Simulation summary

With DFT-PBEsol, we obtain for samarium-doped ZrO2 in the polar Pca2_1 phase, Sm on 18.8% of cation sites with compensating V_O on 4.69% of O sites (stress-free, one quasi-random Zr26Sm6O61 cell) (remark: not checked against measurements; the polar phase is strongly distorted) a lattice constant a of 5.254 Å, a lattice constant b of 5.144 Å and a lattice constant c of 5.171 Å.

Calculations on Ge1 Rh1 Ta1 (space group Pnma, No. 62) (axes b < a < c) with DFT-r2SCAN yield a lattice constant a of 6.431 Å, a lattice constant b of 3.830 Å and a lattice constant c of 7.425 Å.

Calculations on gallium-doped wurtzite Al0.75Sc0.25N (16.7% of cation sites) ((0001) film at -3% biaxial strain, one quasi-random Al28Sc12Ga8N48 cell) with r2SCAN+rVV10 (remark: not checked against measurements) yield a lattice constant a of 3.131 Å and a lattice constant c of 5.190 Å.

With DFT-r2SCAN, we obtain for zinc-doped Hf0.5Zr0.5O2 in the polar Pca2_1 phase, Zn on 3.12% of cation sites with compensating V_O on 1.56% of O sites ((001) film at +2% biaxial strain, one quasi-random Zr16Hf15ZnO63 cell) (remark: not checked against measurements) a lattice constant a of 5.366 Å, a lattice constant b of 5.150 Å and a lattice constant c of 5.036 Å.

Calculations on yttrium-doped wurtzite Al0.75Sc0.25N (16.7% of cation sites) ((0001) film at +3% biaxial strain, one quasi-random Al28Sc12Y8N48 cell) with DFT-PBEsol (remark: not checked against measurements) yield a lattice constant a of 3.459 Å and a lattice constant c of 4.784 Å.

Calculations on polar orthorhombic (Pca21) Hf0.5Zr0.5O2 ((111) film at +1% biaxial strain, one quasi-random Hf16Zr16O64 cell) with DFT (LDA) (remark: not checked against measurements) yield a lattice constant a of 5.220 Å, a lattice constant b of 5.018 Å and a lattice constant c of 5.030 Å.

Calculations on orthorhombic Pca2_1 Hf0.5Zr0.5O2:Mg (3.12% of cation sites) with compensating vacancies on 1.56% and additional uncompensated vacancies on 3.12% of the O sites (stress-free, one quasi-random Zr16Hf15MgO61 cell) with DFT-HSE06 (remark: not checked against measurements) yield a lattice constant a of 5.230 Å, a lattice constant b of 5.042 Å and a lattice constant c of 5.072 Å.

Calculations on defective WZ Zn0.67Mg0.33O with an uncompensated vacancy fraction of 6.25% on the O sublattice (stress-free, one quasi-random Zn32Mg16O45 cell) with DFT-PBEsol (remark: not checked against measurements) yield a lattice constant a of 3.215 Å and a lattice constant c of 5.109 Å.